Computed values

rhombohedral thallium calcium magnesium bromide (Tl2CaMgBr6) in No. 148
functional: r²SCAN+rVV10
electrons per atom (filled shells, Tl 6s): 2.0
band centre from the valence band top (filled shells, Tl 6s): -3.25 eV
electrons per atom (filled shells, Tl 6p): 0.8
electrons per atom (filled shells, Br 4p): 5.6
band centre from the valence band top (filled shells, Br 4p): -1.48 eV

orthorhombic intermetallic Pd3AuGa2 in No. 72
functional: r²SCAN
electrons per atom (filled shells, Ga 4p): 2.1
band centre from the Fermi level (filled shells, Ga 4p): -3.63 eV

monoclinic lithium cerium plutonium sulfide (LiCePu2S4) in No. 10
functional: r²SCAN
electrons per atom (filled shells, Ce 5d): 2.0
electrons per atom (filled shells, Ce 4f): 1.2
band centre from the Fermi level (filled shells, Ce 4f): -0.59 eV
electrons per atom (filled shells, Pu 6d): 2.1
electrons per atom (filled shells, Pu 5f): 5.5
band centre from the Fermi level (filled shells, Pu 5f): -1.07 eV

tetragonal intermetallic BaPdCuSn2 in No. 119
functional: r²SCAN
electrons per atom (filled shells, Sn 5s): 1.6
band centre from the Fermi level (filled shells, Sn 5s): -7.33 eV
electrons per atom (filled shells, Sn 5p): 3.2
band centre from the Fermi level (filled shells, Sn 5p): -2.42 eV

Ca2Pd3PtSi4 in P-4m2
functional: r²SCAN
electrons per atom (filled shells, Pd 4d): 9.3
band centre from the Fermi level (filled shells, Pd 4d): -4.21 eV
electrons per atom (filled shells, Pt 5d): 9.0
band centre from the Fermi level (filled shells, Pt 5d): -4.28 eV
electrons per atom (filled shells, Si 3p): 3.1
band centre from the Fermi level (filled shells, Si 3p): -3.60 eV

monoclinic cesium cerium samarium sulfide (Cs2CeSm2S6) in No. 12
functional: r²SCAN+rVV10
electrons per atom (filled shells, S 3p): 4.8
band centre from the valence band top (filled shells, S 3p): -1.15 eV

La3Ge in Pnma
functional: r²SCAN
electrons per atom (filled shells, La 5d): 2.1
band centre from the Fermi level (filled shells, La 5d): -1.24 eV
electrons per atom (filled shells, La 4f): 0.1
band centre from the Fermi level (filled shells, La 4f): -1.01 eV
electrons per atom (filled shells, Ge 4s): 1.4
band centre from the Fermi level (filled shells, Ge 4s): -7.91 eV

tetragonal manganese iron tin nitride (Mn6FeSnN2) in No. 123
functional: r²SCAN
electrons per atom (filled shells, Sn 5p): 3.3
band centre from the Fermi level (filled shells, Sn 5p): -3.77 eV
electrons per atom (filled shells, N 2p): 4.4
band centre from the Fermi level (filled shells, N 2p): -6.02 eV